Simulation summary

compound	symmetry	case	method	remark	electron work function [eV]	observed
Ca4AlSn3	I4/mcm	(101) face, thickness t = 13.3 Å	DFT-LDA	-	3.36	-
ZrTiSe2Te2	P2/m	nanosheet, number of layers: 1	TASK	-	4.94	-
ScZr2Au6	C2/m	(100) face, thickness t = 6.5 Å	r2SCAN+SOC	-	3.69	-
Pb8Te	I4/mmm	(001) face, thickness t = 10.0 Å	HSEsol	-	3.93	-
CoAg3Cu2	C2/m	(100) face, thickness t = 8.2 Å	DFT (PBEsol)	-	4.47	-
ZrTa2WC4	I-4m2	(100) face, thickness t = 6.7 Å	HSE06 hybrid DFT	-	3.24	-
Ba2Pt2In	C2/c	(010) face, thickness t = 9.3 Å	HISS	-	2.67	-
HgSn3SbAs	P21/m	(001) face, thickness t = 8.9 Å	PBEsol+D3(BJ)	-	4.25	-
AuCuZn2	Pmmn	(100) face, thickness t = 11.0 Å	MVS	-	4.74	-
LaAg3Zn2	P63/mmc	(10-10) surface, 11.8 Å film	vdW-DF-C09	-	3.51	-
TiV5	Cmmm	(100) face, thickness t = 8.6 Å	HSE06 hybrid DFT	-	4.94	-
SrPtZn	Pnma	(010) face, thickness t = 4.4 Å	r2SCAN meta-GGA	-	2.52	-
Rh5Sn	Cmmm	(010) face, thickness t = 17.4 Å	r2SCAN+SOC	-	4.85	-
PdAgZn2	Fm-3m	(110) face, thickness t = 8.7 Å	DFT (PBEsol)	-	4.78	-
Tl2RuCl2Br4	C2/m	(001) face, thickness t = 11.7 Å	DFT (PBEsol)	-	5.66	-
In3PSb2	P-3m1	(11-20) face, thickness t = 8.0 Å	HISS	-	4.71	-
NiCu3	-	slab model of the (001) surface, film thickness ca. 13 Å, Miller–Bravais indices {10-10} in the hexagonal parent, Fe substitution at the outermost Cu positions	HSEsol	-	4.34	-
La2Pd2In	P4/mbm	(100) face, thickness t = 11.7 Å	r2SCAN+SOC	-	2.77	-
Ca3RhIn3Ge2	P-62m	(10-10) surface, 12.7 Å film	r2SCAN+D3(BJ)	-	3.14	-
TaW2Mo8	C2/m	(110) surface, 12.4 Å film	HISS	-	3.99	-
SrHfPt	P4/nmm	(100) surface, 7.0 Å film	MS0	-	3.06	-
Ti3InS6	R-3	(11-20) face, thickness t = 8.7 Å	r2SCAN meta-GGA	-	5.03	-
MnCuGa	-	slab model of the (11-20) surface, thickness: approx. 8 Å	HISS	doubtful	4.63	-
MoCr4	I4/m	(101) surface, 10.6 Å film	WC	-	4.18	-
Ba3Pd3Cu	-	slab model of the (001) surface, ~15 Å thick, indexed on the ordered crystal's axes, outermost Pd replaced by Au	r2SCAN meta-GGA	-	2.26	-
BaPt	P63/mmc	(11-20) surface, 10.0 Å film	HSE06 hybrid DFT	-	2.15	-
Zr2VS4Te2	-	Bi_{Te} defect (next to 2 V and 1 Zr) in a sheet, 1 of 6 replaced	HSE06 hybrid DFT	doubtful: the k-mesh, or the interpolation on it, may be too coarse	5.86	-
Ta4N5	I4/m	(100) surface, 13.6 Å film	EV93	-	2.44	-
Sc2Ni2Zn	Immm	(010) surface, 10.2 Å film	DFT (PBEsol)	-	3.97	-
WCr3	Fm-3m	(110) face, thickness t = 10.3 Å	DFT (PBEsol)	-	4.86	-
Nb2IrPdSi2	Pmc21	(010) face, thickness t = 14.6 Å	r2SCAN+D3(BJ)-ATM	-	4.47	-
AlB2-type titanium diboride	P6/mmm	(10-11) face, thickness t = 6.1 Å	DFT (PBEsol)	-	4.53	TiB2 (P6/mmm): work function 4.1 eV (298 K)